Calculated properties

We ran r2SCAN meta-GGA on Hf3PdO8 in P2, monoclinic (partner: Pt(111)) and found that its work of adhesion W_ad on Pt(111) (r2SCAN) is 2.42 J/m2 and its r2SCAN wetting ratio with Pt(111) is 0.71.